Q: What does r2SCAN+U give for BaLa4Cr4TiO15 (C2/c)?
A: The mean atoms-in-molecules (AIM) charge on Ba is 1.55 e, the mean atoms-in-molecules (AIM) charge on La is 2.15 e, the mean atoms-in-molecules (AIM) charge on Cr is 1.86 e, the mean atoms-in-molecules (AIM) charge on Ti is 2.35 e and the mean atoms-in-molecules (AIM) charge on O is -1.33 e.

Task: estimate the DFT-r2SCAN result for Hf$_2$MgSc$_3$ (P4/mmm).
Answer: E$_f$ 0.02 eV per atom

Task: estimate the DFT-r2SCAN result for NiHf$_2$Ge$_2$ (C2/m).
Answer: average imaginary part of the interband relative permittivity (800–2500 nm) 31

Q: What does r2SCAN+U give for Ti$_7$MnCaSr$_7$O$_{24}$ (R3m)?
A: The CBM effective mass is 1.70 m0.

Q: What does r2SCAN+U+rVV10 give for CoTl$_2$Cl$_4$ (P2$_1$/m)?
A: The Weiss constant θ is -5.9 K.

Task: estimate the r2SCAN+rVV10 result for RaPoO$_3$ (P2$_1$/m).
Answer: volume 19.9 Å³/atom

Q: What does r2SCAN+U give for CuAt2O6 (P21)?
A: The mean Cu Bader volume is 9.4 Å³, the mean At Bader volume is 16.0 Å³ and the mean O Bader volume is 14.1 Å³.

Q: What does r2SCAN shifted to the HSE06 gap give for Np$_2$FrO$_6$ (P$\bar{1}$)?
A: The refractive index in the long-wavelength limit is 1.97, the optical permittivity ε$_{opt}$ is 3.87, the refractive index n (λ = 589 nm) is 2.03, the birefringence Δn at long wavelengths is 0.057, the Δn(589 nm) is 0.074 and the V-number is 20.